Computed values

Compound; System; Method; Remark; Initial-state Ga 1s binding-energy shift (relative to its element's mean in the defect-free film) [eV]; Initial-state Ga 1s binding-energy shift (relative to the same atom without the defect) [eV]
amorphous InGaZnO4 (a-InGaZnO4); "Ga atom (bonded to 4 O; 3.44 Å from the defect) at an O vacancy (charge +2; the missing O was bonded to 1 In, 1 Ga and 2 Zn; nearest metals Zn at 1.9 Å, Ga at 2.4 Å, Zn at 2.5 Å, In at 2.6 Å and Ga at 3.4 Å)"; r2SCAN; "not checked against measurements; a learned potential made the glass; includes a lasting rearrangement of the glass; without the cell's charged background, about 0.2 eV higher per unit of positive charge; with the core hole its sign may differ"; -0.01; 0.11
amorphous Ga2O3 (a-Ga2O3); "Ga atom (bonded to 4 O; 2.01 Å from the defect) at an O vacancy (charge +2; the missing O was bonded to 3 Ga; nearest metals Ga at 1.9 Å, Ga at 2.0 Å, Ga at 2.1 Å, Ga at 2.7 Å and Ga at 2.9 Å)"; r2SCAN; "not checked against measurements; a learned potential made the glass; without the cell's charged background, about 0.2 eV higher per unit of positive charge; with the core hole its sign may differ"; 0.67; 0.39